Calculated properties

Sr$_{3}$Pt$_{2}$ [R-3] | r2SCAN meta-GGA | ⟨V$_{Bader}$⟩(Sr): 22.6 Å3 | ⟨V$_{Bader}$⟩(Pt): 39.9 Å3
cesium orthovanadate [Pnma] | r2SCAN meta-GGA | ⟨V$_{Bader}$⟩(Cs): 34.6 Å3 | ⟨V$_{Bader}$⟩(V): 7.6 Å3 | ⟨V$_{Bader}$⟩(O): 18.3 Å3
Y10Si17 [Imm2] | r2SCAN meta-GGA | ⟨V$_{Bader}$⟩(Y): 15.7 Å3 | ⟨V$_{Bader}$⟩(Si): 22.3 Å3
Hf$_{2}$MnRh [P4/mmm] | r2SCAN meta-GGA | ⟨V$_{Bader}$⟩(Hf): 13.7 Å3 | ⟨V$_{Bader}$⟩(Mn): 16.6 Å3 | ⟨V$_{Bader}$⟩(Rh): 21.6 Å3
FePd8 [I4/mmm] | r2SCAN meta-GGA | ⟨V$_{Bader}$⟩(Fe): 10.5 Å3 | ⟨V$_{Bader}$⟩(Pd): 15.2 Å3
ZrAg$_{2}$Au [I-4m2] | r2SCAN meta-GGA | ⟨V$_{Bader}$⟩(Zr): 14.1 Å3 | ⟨V$_{Bader}$⟩(Ag): 18.3 Å3 | ⟨V$_{Bader}$⟩(Au): 22.6 Å3
ZrNi$_{4}$B [P6/mmm] | r2SCAN meta-GGA | ⟨V$_{Bader}$⟩(Zr): 13.4 Å3 | ⟨V$_{Bader}$⟩(Ni): 12.0 Å3 | ⟨V$_{Bader}$⟩(B): 7.5 Å3
Ca$_{11}$GaSb$_{9}$ [Iba2] | r²SCAN+rVV10 | ⟨V$_{Bader}$⟩(Ca): 15.4 Å3 | ⟨V$_{Bader}$⟩(Ga): 21.2 Å3 | ⟨V$_{Bader}$⟩(Sb): 46.8 Å3
Ba$_{6}$Sb$_{2}$NSe [P2$_{1}$/c] | r²SCAN+rVV10 | ⟨V$_{Bader}$⟩(Ba): 32.4 Å3 | ⟨V$_{Bader}$⟩(Sb): 61.0 Å3 | ⟨V$_{Bader}$⟩(N): 21.4 Å3 | ⟨V$_{Bader}$⟩(Se): 40.6 Å3
C$_{6}$H$_{4}$N$_{2}$O$_{7}$U [C2] | r²SCAN+rVV10 | ⟨V$_{Bader}$⟩(U): 14.8 Å3 | ⟨V$_{Bader}$⟩(C): 7.5 Å3 | ⟨V$_{Bader}$⟩(O): 16.7 Å3 | ⟨V$_{Bader}$⟩(N): 14.1 Å3 | ⟨V$_{Bader}$⟩(H): 3.5 Å3
RbNaNi2Cl8 [R-3] | r²SCAN+U+rVV10 | ⟨V$_{Bader}$⟩(Rb): 28.2 Å3 | ⟨V$_{Bader}$⟩(Na): 9.3 Å3 | ⟨V$_{Bader}$⟩(Ni): 11.2 Å3 | ⟨V$_{Bader}$⟩(Cl): 31.3 Å3
MgHg(SeO4)2 [C2/m] | r2SCAN meta-GGA | ⟨V$_{Bader}$⟩(Mg): 4.7 Å3 | ⟨V$_{Bader}$⟩(Hg): 19.4 Å3 | ⟨V$_{Bader}$⟩(Se): 8.4 Å3 | ⟨V$_{Bader}$⟩(O): 15.7 Å3
C$_{15}$H$_{9}$F$_{5}$N$_{2}$O$_{2}$ [P-1] | r²SCAN+rVV10 | ⟨V$_{Bader}$⟩(C): 8.6 Å3 | ⟨V$_{Bader}$⟩(H): 5.3 Å3 | ⟨V$_{Bader}$⟩(O): 17.2 Å3 | ⟨V$_{Bader}$⟩(N): 13.5 Å3 | ⟨V$_{Bader}$⟩(F): 14.8 Å3
Mg2MnWO6 [R3] | r²SCAN+U | ⟨V$_{Bader}$⟩(Mg): 4.7 Å3 | ⟨V$_{Bader}$⟩(Mn): 10.0 Å3 | ⟨V$_{Bader}$⟩(W): 8.6 Å3 | ⟨V$_{Bader}$⟩(O): 13.5 Å3
K$_{5}$BiO$_{5}$ [C2/c] | r2SCAN meta-GGA | ⟨V$_{Bader}$⟩(K): 20.1 Å3 | ⟨V$_{Bader}$⟩(Bi): 16.5 Å3 | ⟨V$_{Bader}$⟩(O): 18.8 Å3
Ca$_{4}$Mg$_{4}$Fe$_{3}$H$_{22}$ [P-43m] | r2SCAN meta-GGA | ⟨V$_{Bader}$⟩(Ca): 12.9 Å3 | ⟨V$_{Bader}$⟩(Mg): 5.5 Å3 | ⟨V$_{Bader}$⟩(Fe): 11.5 Å3 | ⟨V$_{Bader}$⟩(H): 8.4 Å3